First-principles data

Formula  Symmetry  Case  Functional  Remark  Result
TiPtAuCu  I-4m2  -  PET-MAD-S 1.6 (machine-learned potential)  -  G_H 53.68 GPa; Hill-averaged Young's modulus 145.8 GPa; single-crystal elastic constant C11 206.1 GPa; single-crystal elastic constant C12 142.9 GPa; single-crystal elastic constant C13 149.3 GPa; single-crystal elastic constant C33 255.1 GPa
ZnAuNiSr  No. 160  -  r²SCAN  without LO-TO splitting  top zone-centre optical mode 213 cm-1
VSnS4  No. 160  -  rVV10  -  calculated VBM–CBM gap 0.00 eV
Al3CuSc2  No. 187  -  PBEsol+SOC  -  D(E) averaged from about 0.2 eV below to about 0.2 eV above E_F 0.587 states/eV per atom
NbSiAs  No. 129  biaxial ε_∥ = -1%, (110) plane  HSE06  -  D(E) averaged from about 0.2 eV below to about 0.2 eV above E_F 0.177 states/eV per atom; total energy per atom referenced to zero strain 4.373 meV atom⁻¹; direction-averaged in-plane stress σ_ip (positive for tension) -4.539 GPa
AlBNP  No. 26  (100) plane strained biaxially by +3%, remaining dimensions unchanged  r²SCAN  -  total energy per atom referenced to zero strain 25.58 meV atom⁻¹; direction-averaged in-plane stress σ_ip (positive for tension) 11.21 GPa
B7NP6  No. 119  -  r²SCAN  -  softest optical mode frequency at q = 0 (negative if unstable) -122.4 cm-1
Y2LuFeO  P4/mmm  at 15 GPa  HSE06  -  calculated VBM–CBM gap 0.00 eV
Ru3ZrC  No. 221  -  LDA  -  D(E) averaged from about 0.2 eV below to about 0.2 eV above E_F 0.303 states/eV per atom
Ag4CaP2  No. 65  biaxial ε_∥ = +1.6%, (001) plane  r²SCAN  -  lattice parameter a 4.203 Å; cell length b 15.33 Å; cell length c 4.052 Å; ρ_calc 6.788 g/cm³; mean distance to the closest neighbouring atom 2.599 Å; minimum first-shell distance around Ag 2.641 Å
Al2LiHf3  No. 123  -  PBEsol  -  D(E) averaged from about 0.2 eV below to about 0.2 eV above E_F 0.765 states/eV per atom
K2SiH6  No. 225  -  LDA  -  volume 11.7 Å³ per atom
SnPb2Ba3S6  No. 5  -  r²SCAN  -  softest optical mode frequency at q = 0 (negative if unstable) -39.24 cm-1; mean electronic dielectric constant ε_∞ 6.799; orientationally averaged refractive index in the long-wavelength limit 2.607
KAg2PO3S  Cm  -  LDA  doubtful: it includes the strain energy of another functional's geometry  formation energy per atom -1.43 eV/atom
MgCd2HgSe4  Amm2  -  LDA  doubtful: the gap is so narrow that the bands may be inverted  m_h* (harmonic average over directions) 0.095 mₑ
ZnNiZr2  No. 123  -  TPSS  -  D(E) averaged from about 0.2 eV below to about 0.2 eV above E_F 1.030 states/eV per atom; Fermi-surface average of v_F 2.661 10⁵ m/s